Simulation summary

r2SCAN+rVV10 run on 4H-SiC(11-20) with hydrogen surface termination, neutral S atom on C's site, 1.07 nm² supercell (remark: this method missed its lab check; includes a rearrangement of the surface) finished: segregation energy from the fifth atomic layer to the fourth atomic layer (negative if favourable) = -0.01 eV